Simulation summary

Q: What does r2SCAN give for an In atom (neighbours O at 2.10, 2.11, 2.17 and 2.24 Å; nearest metal Ga at 2.99 Å; 1.77 Å from the defect) with the most spin in its sphere at an O vacancy (charge +1; the missing O was bonded to 3 In and 1 Ga; nearest metals In at 1.8 Å, Ga at 2.0 Å, In at 2.5 Å, In at 2.6 Å and Zn at 3.2 Å) in low-density a-InGaZnO4 model with ρ = 5.53 g·cm⁻³ (remark: a learned potential made the glass; this form is never the stable one in HSE06)?
A: The site-projected s spin magnetisation (PAW sphere) is 0.060 electrons, the p-projected spin density integrated over the atomic PAW sphere is 0.064 electrons and the d spin density integrated over the atom's PAW sphere is 0.013 electrons.

Q: What does a collision-limit estimate on CCSD(T)//PBE0-D3(BJ) give for the gas-phase reaction [Zr(SH)4]2 → 2 Zr(SH)4 (remark: not checked against measurements)?
A: The log10 of an upper bound on the high-pressure rate constant in s⁻¹ at 200 °C is 4.6, the log10 of an upper bound on the high-pressure rate constant in s⁻¹ at 300 °C is 7.3 and the log10 of an upper bound on the high-pressure rate constant in s⁻¹ at 400 °C is 9.2.

Q: What does HSE06 give for Sr-doped wurtzite ZnO with Sr on 8.33% of cation sites (stress-free, Zn44Sr4O48 SQS supercell, one configuration, monodomain) (remark: not checked against measurements)?
A: The e33 piezoelectric coefficient is 1.22 C m⁻², the e31 piezoelectric coefficient is -0.55 C m⁻², the e15 piezoelectric coefficient is -0.42 C m⁻² and the effective piezoelectric stress coefficient e31,f of a clamped film is -1.19 C m⁻².

Q: What does r2SCAN-D4//ωB97X-D3(BJ) give for the gas-phase abstraction TaH3Cp2 + OH → TaH2Cp2 + H2O (remark: the same calculation in ωB97M-V missed its lab check on transition metals' reaction enthalpies; strong spin-orbit coupling is left out)?
A: The enthalpy of reaction at 298 K is -218.2 kJ mol⁻¹.

Q: What does HSE06 give for missing oxygen atom in amorphous In-Ga-Zn oxide with In, Ga and Zn in the atomic ratio 2:3:1 (average over 3 sites, each O site surrounded by 2 In + 1 Ga) (remark: a learned potential made the glass; not checked against measurements; the RPA puts such levels lower in energy; some of its traps are shallow in r2SCAN, and may ionise in a larger cell)?
A: The (+2/0) thermodynamic transition level below the conduction band edge is 0.15 eV, the position of the +2/0 charge-state transition below the conduction band bottom, once each charge state has taken any downhill hop is 0.17 eV and the ε(+2/0) below the CBM, with both charge states at the same site is 0.32 eV.

Task: estimate the B2GP-PLYP-D3(BJ)//ωB97X-D3(BJ) result for the gas-phase dissociative ionization e⁻ + MoO(acac)2 → MoO(acac) + acac⁺ (rearranged) + 2 e⁻ (acac: acetylacetonato) (remark: not checked against measurements; a ground state's spin is unsure).
Answer: 0 K thermochemical threshold energy 12.83 eV

Q: What does B2GP-PLYP-D3(BJ)//ωB97X-D3(BJ) give for gaseous TiHF (name: fluorohydridotitanium) (remark: the singlet is spin-contaminated, so the true gap is probably about twice this)?
A: The electronic energy of the singlet state with respect to the triplet state is 0.42 eV.

Q: What does DD-r2SCAN + one-dimensional multiphonon theory with HSE06 coupling give for a vacancy of N in wurtzite AlN (P63mc) (net spin 0 μB at charge +1 and 1 μB at charge 0) (remark: from an extrapolated curve; other routes probably dominate; such values missed their lab check badly, and real capture can be far faster)?
A: The direct multiphonon-emission cross section for conduction-band electron capture at room temperature, q = +1 is 2.6e-17 cm².

Task: estimate the HSE06 + one-dimensional multiphonon theory result for a Zr vacancy (VZr) in monoclinic ZrO2 (total spin moment of 1 μB in the -1 charge state and 0 μB in the -2 charge state, with a metastable structure in the -1 charge state) (remark: one charge is never the lowest (negative U); the host also self-traps holes; from an extrapolated curve; near or past the s-wave limit, so it only shows fast capture; such values missed their lab check badly, and real capture can be far faster).
Answer: direct multiphonon-emission cross section for valence-band hole capture at room temperature, q = -2 1.5e-14 cm², direct multiphonon-emission cross section for valence-band hole capture at 150 K, q = -2 2.1e-14 cm², direct multiphonon-emission cross section for valence-band hole capture at 450 K, q = -2 1.4e-14 cm², nonradiative hole capture coefficient at room temperature, direct multiphonon emission, for a centre initially in charge state -2 9.8e-08 cm³/s and local Arrhenius activation energy of the cross-section for capturing a hole at charge -2, near 300 K -0.01 eV

Task: estimate the r2SCAN+rVV10 result for the reaction EtSH → SH* + C2H5* (EtSH = ethanethiol) on clean copper (111) surface (0.88 nm² supercell).
Answer: d_TS(C–S) of the bond cleaved in the reaction 2.75 Å and minimum possible magnitude of the transition state's imaginary frequency 122 cm⁻¹

Task: estimate the r2SCAN+rVV10 in VASP result for CO adsorbed on hydroxylated monoclinic HfO2(-111), with 2.3 terminal OH and 2.3 bridging OH per nm² (coverage 0.76 per nm², intact) (remark: not checked against measurements).
Answer: electronic adsorption energy ΔE_ads, exothermic negative -0.65 eV

Q: What does PBEsol give for B1-phase GaN with Mg occupying 16.7% and Nb occupying 8.33% of cation sites (relaxed lattice parameters and positions (zero stress), one Ga36Mg8Nb4N48 SQS, no configurational averaging) (remark: not checked against measurements)?
A: The a-axis lattice constant is 4.268 Å.

Task: estimate the ωB97M-V//PBE0-D3(BJ) result for gaseous CoF3.
Answer: ground-state spin multiplicity 5

Q: What does PBEsol + Landauer transport give for the Co-decorated (10-12)[1-210] symmetric tilt grain boundary in hcp Ru (replacing Ru, 5.84 solute atoms per nm²) (remark: the same calculation in r2SCAN missed its lab check on pure metals' clean boundaries; what a magnetic solute adds depends strongly on the functional; the functionals differ on the solute's moment; may not be converged)?
A: The RA of the spin-up channel alone is 0.943 fΩ m² and the RA of the spin-down channel alone is 0.973 fΩ m².

Task: estimate the HSE06 on r2SCAN+rVV10 geometries result for Pca2₁ ZrO2 with 6.25% Y on cation sites, compensated by vacancies on 1.56% of O sites ((111) film, in-plane biaxial strain 0%, a single quasi-random Zr30Y2O63 configuration, best (lowest) unconstrained path found for reversing P in 32 f.u.).
Answer: computed E_gap (at the transition state) 5.24 eV

Q: What does r2SCAN on HSE06 geometries give for substitutional Cr (CrSi) in Si (charge 0, spin 1, about Td symmetry, nucleus: Si with 4 Si at 2.35 to 2.36 Å, 5.95 Å from the atom with the most spin, mean of 12 alike) (remark: may be spin-contaminated)?
A: The ∫(ρ↑ − ρ↓) dV over the atom's Voronoi cell is -0.013 electrons.

Q: What does HSE06 on r2SCAN+rVV10 geometries give for germanium-doped HfO2, antipolar orthorhombic phase (Pbca), dopant concentration 18.8% of cation sites (relaxed lattice parameters and positions (zero stress), one Hf26Ge6O64 SQS, no configurational averaging) (remark: not checked against measurements)?
A: The computed E_gap (counting any defect levels) is 4.96 eV.

Task: estimate the ωB97M-V//ωB97X-D3(BJ) result for the gas-phase dissociation AlCl2(NC4H8)⁺ → AlCl2⁺ + NC4H8 (ligand: pyrrolidino) (remark: not checked against measurements).
Answer: fragmentation energy at 0 K 3.66 eV

Q: What does r2SCAN give for H_i defect in amorphous In-Ga oxide, cation ratio In:Ga = 1:5 (charge: -1, H–Ga bonds: 1.64 Å and 1.79 Å, nearest O to H: 2.40 Å) (remark: a learned potential made the glass; this method's wavenumbers just missed their lab check)?
A: The top harmonic frequency among the H vibrations is 1698 cm⁻¹ and the Q_B(H) is -0.47 e.

Task: estimate the ωB97M(2)//PBE0-D3(BJ) result for the gas-phase reaction InMe3 → InMe2 + Me (remark: not checked against measurements).
Answer: bond dissociation enthalpy at 298 K 270.3 kJ mol⁻¹

Q: What does harmonic transition-state theory on RPBE//rev-vdW-DF2 give for the reaction MoO2Cl2* + H* → MoO2Cl* + HCl* on Si-terminated tetragonal MoSi2(112) precovered with 7.3 H per nm² (surface cell area 1.24 nm²) (remark: the surface itself rearranges; the layer rearranges into a higher form than its reference, and a lower one may exist; an adsorbed state may be short-lived; it may split as it lands; the barrier may be far too high, as the path may not begin at the reactant's lowest pose; may be too fast, as any rise to the separated fragments isn't counted)?
A: The log10 of the forward rate constant in s⁻¹ at 200 °C, per site at unit coverages is -15.1, the log10 of the forward rate constant in s⁻¹ at 300 °C, per site at unit coverages is -10.1 and the log10 of the forward rate constant in s⁻¹ at 400 °C, per site at unit coverages is -6.6.

Task: estimate the a collision-limit estimate on CCSD(T)//PBE0-D3(BJ) result for the gas-phase reaction WCl5(NH2Me) → WCl5 + MeNH2 (remark: not checked against measurements; spin-orbit coupling is treated only roughly).
Answer: log10 of an upper bound on the high-pressure rate constant in s⁻¹ at 200 °C 3.6, log10 of an upper bound on the high-pressure rate constant in s⁻¹ at 300 °C 6.1 and log10 of an upper bound on the high-pressure rate constant in s⁻¹ at 400 °C 7.9

Task: estimate the PBEsol result for the band of the wag of CH2 bonded to C and N (mixed with the umbrella of CH3 bonded to C; 3 modes per cell) at the reacting site after the step N-H* + Hf(NEtMe)4 → N-Hf(NEtMe)3* + HNEtMe on α-cristobalite SiO2(101) with 4.9 NH2 per nm² (1.6 nm² cell) (remark: such values missed their lab check in r2SCAN+rVV10; one of several forms of this termination; the product may have lower forms).
Answer: ω_harm (intensity-weighted mean) 1306 cm⁻¹

Task: estimate the ωB97M-V//ωB97X-D3(BJ) result for the gas-phase dissociative electron attachment e⁻ + 1,3-C4F6 → CF2CFCCF2 + F⁻ (parent molecule: hexafluoro-1,3-butadiene) (remark: not checked against measurements).
Answer: 0 K thermochemical threshold energy 1.29 eV